Simulation summary

* YTaN$_{2}$ (P6$_{3}$/mmc, No. 194), Y-site Lu (Lu$_{\mathrm{Y}}$), site fraction 1/8: r2SCAN substitution energy E$_{sub}$ -0.30 eV
* germanium-III, substitutional Mn impurity (Mn$_{\mathrm{Ge}}$) (site 1 of 2), site fraction 1/48: GAM (remark: doubtful: it includes the strain energy of another functional's geometry) substitution energy E$_{sub}$ 1.75 eV